Calculations on the band of the symmetric C-H stretch of CH3 bonded to O (3 modes per cell) at the reacting site after the step O-H* + Si(nPr)(OMe)3 → O-Si(OMe)3* + C3H8 on amorphous SiO2 with 4.1 OH/nm² (supercell cross-section 1.5 nm²) with DFT (PBEsol) (remark: not checked against measurements; one small patch, and a learned potential made the glass; the product may have lower forms) yield an infrared intensity I⊥ (per cell, field perpendicular to the surface plane) of 26 km/mol.